First-principles data

Calculations on sodium lutetium bismuth telluride (Na2LuBiTe4) (P2/c) with r2SCAN+rVV10 yield a net magnetic moment of 0.0 μB/atom.

Calculations on olivine LiFeAsO4 with r2SCAN+U yield a net magnetic moment of 0.0 μB/atom.